First-principles data

Within LAK on r2SCAN geometries, an O atom (bonded to 1 In, 1 Ga and 1 Zn; to 1 In, 1 Ga and 2 Zn without the defect; 2.40 Å from the defect) at an O vacancy holding two H (charge 0; as two H on metals; the missing O was bonded to 1 In, 1 Ga and 1 Zn; nearest metals Ga at 1.9 Å, Zn at 2.3 Å, In at 2.5 Å, Ga at 2.8 Å and Ga at 3.1 Å) in amorphous InGaZnO4 (remark: such values missed their lab check; a learned potential made the glass; includes a lasting rearrangement of the glass) is found to have a nuclear quadrupole coupling constant C_Q of ¹⁷O of 4.99 MHz.